DFT results

ordered In0.5Ga0.5AlO3 (Cm, no. 8) (-3% [100] uniaxial strain, lateral dimensions fixed) was studied in DFT (PBEsol), where its mean nearest-neighbour (NN) spacing equals 1.840 Å, its shortest center-to-vertex distance in the In coordination polyhedron equals 2.089 Å and its maximum first-shell bond length around indium equals 2.183 Å.
Within r2SCAN meta-GGA, Pt2Ni2SiGe3 (Pm) (+3% biaxial strain in the (010) plane, other dimensions held) is found to have a mean nearest-neighbour (NN) spacing of 2.425 Å, a shortest center-to-vertex distance in the Si coordination polyhedron of 2.345 Å and a maximum first-shell bond length around silicon of 2.969 Å.
monoclinic Cd$_{3}$MgS$_{3}$Se (Pm) (cell parameters taken from MgZn$_{3}$S$_{3}$Se) was studied in DFT (PBE), where its mean nearest-neighbour (NN) spacing equals 2.383 Å and its avg. NN distance at the Cd site (4 neighbors) equals 2.447 Å.
Within r2SCAN meta-GGA, orthorhombic Ba$_{2}$YInSe$_{5}$ (barium yttrium indium selenide) (Cmc2$_{1}$) ((001) plane strained biaxially by +4.5%, remaining dimensions unchanged) is found to have a mean nearest-neighbour (NN) spacing of 2.849 Å, a shortest center-to-vertex distance in the Se coordination polyhedron of 2.544 Å and a maximum first-shell bond length around selenium of 3.027 Å.
tetragonal AgInFe$_{2}$Te$_{4}$ (silver indium iron telluride) (I$\bar{4}$2m) ((001) plane strained biaxially by +1.5%, remaining dimensions unchanged) was studied in DFT (PBEsol), where its mean nearest-neighbour (NN) spacing equals 2.626 Å, its shortest center-to-vertex distance in the Fe coordination polyhedron equals 2.566 Å and its maximum first-shell bond length around iron equals 2.566 Å.
Within DFT (PBEsol), rhombohedral ordered InP$_{0.5}$As$_{0.5}$ (R3m) ((0001) plane strained biaxially by +3%, remaining dimensions unchanged) is found to have a mean nearest-neighbour (NN) spacing of 2.616 Å, a shortest center-to-vertex distance in the P coordination polyhedron of 2.576 Å and a maximum first-shell bond length around phosphorus of 2.636 Å.
Within DFT (PBEsol), monoclinic ordered NiGe$_{0.25}$Si$_{0.75}$ (P2$_{1}$) ((001) plane strained biaxially by -4.5%, remaining dimensions unchanged) is found to have a mean nearest-neighbour (NN) spacing of 2.230 Å, a shortest center-to-vertex distance in the Si coordination polyhedron of 2.210 Å and a maximum first-shell bond length around silicon of 2.636 Å.
cubic zirconium(IV) oxide (ZrO$_{2}$) (Fm$\bar{3}$m) (cell parameters taken from CeO$_{2}$) was studied in r2SCAN meta-GGA, where its mean nearest-neighbour (NN) spacing equals 2.353 Å and its avg. NN distance at the Zr site (8 neighbors) equals 2.353 Å.
Within PBE+D3(BJ), 2H-WSe2 (P63/mmc) (+1.5% shear strain between [1-100] and [0001]) is found to have a mean nearest-neighbour (NN) spacing of 2.535 Å, a shortest center-to-vertex distance in the W coordination polyhedron of 2.535 Å and a maximum first-shell bond length around tungsten of 2.537 Å.
Within DFT (PBEsol), monoclinic Ga$_{3}$In$_{2}$As$_{2}$Sb$_{3}$ (Cm) (cell parameters taken from In$_{2}$Al$_{3}$As$_{2}$Sb$_{3}$) is found to have a mean nearest-neighbour (NN) spacing of 2.586 Å and an avg. NN distance at the Ga site (4 neighbors) of 2.573 Å.
Within DFT (PBEsol), trigonal cadmium metaarsenate (CdAs$_{2}$O$_{6}$) (P$\bar{3}$1m) ((0001) plane strained biaxially by +1.5%, remaining dimensions unchanged) is found to have a mean nearest-neighbour (NN) spacing of 1.918 Å, a shortest center-to-vertex distance in the O coordination polyhedron of 1.866 Å and a maximum first-shell bond length around oxygen of 1.866 Å.
monoclinic Nb$_{3}$TaAsP$_{3}$ (Cm) ((001) plane strained biaxially by +3%, remaining dimensions unchanged) was studied in DFT (PBEsol), where its mean nearest-neighbour (NN) spacing equals 2.566 Å, its shortest center-to-vertex distance in the Ta coordination polyhedron equals 2.553 Å and its maximum first-shell bond length around tantalum equals 2.647 Å.
Within r2SCAN meta-GGA, K2TaNbO6 (R3m) (at 4 GPa) (remark: doubtful) is found to have a mean nearest-neighbour (NN) spacing of 2.102 Å.
Within DFT (PBEsol), HfGe2 (Cmcm) (+3% shear strain between [010] and [001]) is found to have a mean nearest-neighbour (NN) spacing of 2.649 Å, a shortest center-to-vertex distance in the Ge coordination polyhedron of 2.557 Å and a maximum first-shell bond length around germanium of 2.886 Å.
Within DFT (PBEsol), a sheet of tantalum(IV) selenide (TaSe$_{2}$) (ε = +3% along the shortest lattice translation, zero transverse strain) is found to have a mean nearest-neighbour (NN) spacing of 2.583 Å, a z$_{max}$ − z$_{min}$ of the atomic positions of 3.304 Å, a shortest center-to-vertex distance in the Se coordination polyhedron of 2.583 Å and a maximum first-shell bond length around selenium of 2.604 Å.
Within DFT (PBEsol), rhombohedral InAlO$_{3}$ (indium aluminum oxide) (R32) (under uniaxial strain of +2.25% in the [0001] direction, other dimensions fixed) is found to have a mean nearest-neighbour (NN) spacing of 1.988 Å, a shortest center-to-vertex distance in the Al coordination polyhedron of 1.938 Å and a maximum first-shell bond length around aluminum of 2.002 Å.
Within r2SCAN meta-GGA, monoclinic Sc$_{3}$InGa$_{2}$N$_{6}$ (scandium indium gallium nitride) (C2) (cell parameters taken from Sc$_{3}$InAl$_{2}$N$_{6}$) is found to have a mean nearest-neighbour (NN) spacing of 2.154 Å and an avg. NN distance at the Ga site (6 neighbors) of 2.151 Å.
monoclinic Pb$_{2}$GeSiO$_{8}$ (Pm) (cell parameters taken from Sn$_{2}$GeSiO$_{8}$) was studied in DFT (PBEsol), where its mean nearest-neighbour (NN) spacing equals 1.896 Å and its avg. NN distance at the Pb site (6 neighbors) equals 2.095 Å.
Within PBE+D3(BJ), monoclinic SnGeGaSb$_{3}$Te$_{8}$ (Pm) (under uniaxial strain of +2.4% in the [010] direction, other dimensions fixed) is found to have a mean nearest-neighbour (NN) spacing of 2.933 Å, a shortest center-to-vertex distance in the Sn coordination polyhedron of 3.000 Å and a maximum first-shell bond length around tin of 3.051 Å.
Y2Sc3N5 (C2/m) (+1.5% biaxial strain in the (001) plane, other dimensions held) was studied in DFT (PBE), where its mean nearest-neighbour (NN) spacing equals 2.291 Å, its shortest center-to-vertex distance in the Sc coordination polyhedron equals 2.267 Å and its maximum first-shell bond length around scandium equals 2.387 Å.
Within DFT (PBEsol), a sheet of Sc$_{2}$SeTe$_{2}$ is found to have a mean nearest-neighbour (NN) spacing of 2.810 Å, a z$_{max}$ − z$_{min}$ of the atomic positions of 6.632 Å, an a of 3.941 Å and an avg. NN distance at the Sc site (6 neighbors) of 2.815 Å.
Within DFT (PBEsol), Ti$_{3}$C$_{2}$Ge MAX phase ((0001) plane strained biaxially by +1.6%, remaining dimensions unchanged) is found to have a mean nearest-neighbour (NN) spacing of 2.222 Å, a shortest center-to-vertex distance in the Ge coordination polyhedron of 2.756 Å and a maximum first-shell bond length around germanium of 3.116 Å.
Within DFT (PBEsol), 4H-carborundum ((0001) plane strained biaxially by -4.5%, remaining dimensions unchanged) is found to have a mean nearest-neighbour (NN) spacing of 1.821 Å, a shortest center-to-vertex distance in the Si coordination polyhedron of 1.821 Å and a maximum first-shell bond length around silicon of 1.864 Å.
rhombohedral germanium(II) telluride ((0001) plane strained biaxially by +3%, remaining dimensions unchanged) was studied in DFT (PBEsol), where its mean nearest-neighbour (NN) spacing equals 2.873 Å, its shortest center-to-vertex distance in the Ge coordination polyhedron equals 2.873 Å and its maximum first-shell bond length around germanium equals 3.202 Å.
PtAl2 (Fm-3m) (on the lattice of PtIn2) was studied in DFT (PBE), where its mean nearest-neighbour (NN) spacing equals 2.797 Å and its avg. NN distance at the Al site (4 neighbors) equals 2.797 Å.
monoclinic Sc$_{3}$AlO$_{6}$ (scandium aluminum oxide) (Pm) (cell parameters taken from AlGa$_{3}$O$_{6}$) was studied in DFT (PBEsol), where its mean nearest-neighbour (NN) spacing equals 1.882 Å and its avg. 1NN shell distance (Sc site) equals 2.020 Å.
Within DFT (PBEsol), monoclinic PdPt$_{2}$Co$_{3}$O$_{6}$ (palladium platinum cobalt oxide) (C2/m) ((001) plane strained biaxially by +2.4%, remaining dimensions unchanged) is found to have a mean nearest-neighbour (NN) spacing of 1.933 Å, a shortest center-to-vertex distance in the Pt coordination polyhedron of 1.996 Å and a maximum first-shell bond length around platinum of 1.996 Å.
Within DFT (PBE), ilmenite-type manganese metatitanate (+2.25% [1$\bar{1}$00]/[11$\bar{2}$0] shear strain) is found to have a mean nearest-neighbour (NN) spacing of 1.930 Å, a shortest center-to-vertex distance in the Ti coordination polyhedron of 1.887 Å and a maximum first-shell bond length around titanium of 2.128 Å.
A sheet of PtTaVS$_{6}$ (platinum tantalum vanadium sulfide) was studied in DFT-LDA, where its mean nearest-neighbour (NN) spacing equals 2.374 Å, its z$_{max}$ − z$_{min}$ of the atomic positions equals 2.869 Å, its a equals 5.743 Å and its avg. NN distance at the Pt site (6 neighbors) equals 2.378 Å.
Within DFT-LDA, monoclinic ordered Ga$_{0.75}$Al$_{0.25}$As (Cm) ((010) plane strained biaxially by -4.5%, remaining dimensions unchanged) is found to have a mean nearest-neighbour (NN) spacing of 2.358 Å, a shortest center-to-vertex distance in the Ga coordination polyhedron of 2.360 Å and a maximum first-shell bond length around gallium of 2.378 Å.
Within DFT (PBE), a sheet of Sb$_{2}$TaNbS$_{8}$ (biaxial in-plane strain ε = +1%) is found to have a mean nearest-neighbour (NN) spacing of 2.506 Å, a z$_{max}$ − z$_{min}$ of the atomic positions of 2.865 Å, a shortest center-to-vertex distance in the Ta coordination polyhedron of 2.449 Å and a maximum first-shell bond length around tantalum of 2.508 Å.
orthorhombic TiNbO$_{4}$ (titanium niobium oxide) (Cmmm) (+3% [001]/[010] shear strain) was studied in DFT (PBEsol), where its mean nearest-neighbour (NN) spacing equals 1.983 Å, its shortest center-to-vertex distance in the Ti coordination polyhedron equals 1.971 Å and its maximum first-shell bond length around titanium equals 1.990 Å.